Simulation summary

orthorhombic W$_2$Pd$_3$Pt$_3$ (C222) by DFT-PBEsol → DOS within ~0.2 eV of E$_F$ 0.653 states/eV per atom, isotropic shear modulus μ (Hill approximation) 121.8 GPa, E$_{Hill}$ 320.8 GPa, ν (Hill average) 0.316, polycrystalline longitudinal elastic wave velocity v$_l$ 5.032 km/s, isotropic aggregate V$_S$ 2.609 km/s
TiCoNi2Al4 (P4/mmm) by WC → DOS within ~0.2 eV of E$_F$ 0.539 states/eV per atom
PtIn2SnO6 (R3) by hybrid DFT (HSE06) → DOS within ~0.2 eV of E$_F$ 0.220 states/eV per atom
orthorhombic La$_4$PSbAs$_2$ (Cmmm), -2.25% equibiaxial strain in (001) by DFT (r2SCAN) → DOS within ~0.2 eV of E$_F$ 0.061 states/eV per atom, strain energy per atom 13.35 meV per atom, average in-plane normal stress (+ tensile, − compressive) -3.167 GPa
tetragonal LaFeSi (P4/nmm), +3% (100) biaxial strain, out-of-plane dimension fixed by DFT (LDA) → DOS within ~0.2 eV of E$_F$ 0.938 states/eV per atom
hexagonal HfZnGa (P6$_3$/mmc), lattice fixed to that of TiZnGa by DFT (LDA) → DOS within ~0.2 eV of E$_F$ 0.286 states/eV per atom
La4Ag3Au (P4/mmm) by BEEF-vdW → DOS within ~0.2 eV of E$_F$ 1.177 states/eV per atom
orthorhombic Mo$_4$Ag$_3$ (Fmmm) by DFT (r2SCAN) → DOS within ~0.2 eV of E$_F$ 0.731 states/eV per atom